Simulation summary

Formula & Symmetry & Functional & Mean interband ε2 from 800 to 2500 nm \\
\hline
intermetallic Ta$_2$PdGa$_3$ & P6$_3$/mmc & r2SCAN meta-GGA & 39 \\
strontium silver gold nitride Sr$_4$AgAuN & Cmcm & r2SCAN meta-GGA & 18 \\
sodium tin telluride Na$_2$Sn$_3$Te$_6$ & C2/m & r2SCAN+rVV10 & 1.7 \\
barium bismuth antimonide Ba$_3$Bi$_2$Sb$_4$ & C2/m & r2SCAN+rVV10 & 28 \\
intermetallic Ba$_2$Zn$_{17}$ & R-3m & r2SCAN meta-GGA & 62 \\
Sc2Ti2N3 & C2/m & r2SCAN meta-GGA & 28 \\
titanium rhodium silicide TiRh$_5$Si & P4/mmm & r2SCAN meta-GGA & 45 \\
ZrCu2Zn & P63/mmc & r2SCAN meta-GGA & 26 \\
lanthanum palladium phosphide La$_2$Pd$_3$P & Fmmm & r2SCAN meta-GGA & 27 \\
intermetallic PtCu$_3$Au & C2/c & r2SCAN meta-GGA & 24 \\
lanthanum indium germanide LaIn$_2$Ge & P4mm & r2SCAN meta-GGA & 27 \\
intermetallic Cu$_5$AgAu$_2$ & Pbam & r2SCAN meta-GGA & 19 \\